## OH-terminated m-HfO<sub>2</sub>(-111) (terminal OH: 2.3 nm⁻², bridging OH: 2.3 nm⁻²), surface Hf atom (bonded to 6 O, and to O of the adsorbate; 1.6 Å below the adsorbate-free surface's top heavy atom; one of 2 alike) beside the adsorbed product of the step O-H* + Hf(OiPr)4 → O-Hf(OiPr)3* + iPrOH, at a coverage of 0.76/nm²
PBEsol ΔSCF on r²SCAN+rVV10 geometries results
remark: its lab check passed, but had no case like this; the product may have lower forms; less sure for a transition metal in a compound
core-level Hf 4f7/2 binding-energy shift (relative to the substrate's own line): 0.14 eV